DFT results

Within r²SCAN+rVV10, Rb3AlAs2 in Ibam is found to have a splitting of the top two valence bands of 0.33 eV.
BaSi(PO4)2 in C2/m was studied in DFT (r2SCAN), where its splitting of the top two valence bands equals 0.22 eV.
Pd(SO4)2 in C2/m was studied in r²SCAN+rVV10, where its splitting of the top two valence bands equals 0.28 eV.
Within DFT (r2SCAN), BaBiBS4 in C2/m is found to have a splitting of the top two valence bands of 0.19 eV.
Within DFT (r2SCAN), PbZn4SiTeO10 in Pnma is found to have a splitting of the top two valence bands of 0.00 eV.
Within DFT (r2SCAN), Na2TeO4 in Pbcn is found to have a splitting of the top two valence bands of 0.00 eV.
TlAcGeS4 in P21/m was studied in r²SCAN+rVV10, where its splitting of the top two valence bands equals 0.08 eV.
NaLuTe2 in P-3m1 was studied in r²SCAN+rVV10, where its splitting of the top two valence bands equals 0.00 eV.
Within r²SCAN+rVV10, Sr2IBr3 in R-3m is found to have a splitting of the top two valence bands of 0.19 eV.
TlAlGeS3 in P21/m was studied in DFT (r2SCAN), where its splitting of the top two valence bands equals 1.11 eV.
K2Tc3S6 in C2/c was studied in DFT (r2SCAN), where its splitting of the top two valence bands equals 0.02 eV.
Within DFT (r2SCAN), TiFeRuGe in F-43m is found to have a splitting of the top two valence bands of 0.00 eV.
Ba2NBr in R-3m was studied in r²SCAN+rVV10, where its splitting of the top two valence bands equals 0.24 eV.
C14H18N2O4S in P-1 was studied in r²SCAN+rVV10, where its splitting of the top two valence bands equals 0.09 eV.
Within DFT (r2SCAN), K3Zn2HF6 in I4/mmm is found to have a splitting of the top two valence bands of 1.23 eV.
InGaZrBr6 in P-31c was studied in r²SCAN+rVV10, where its splitting of the top two valence bands equals 0.00 eV.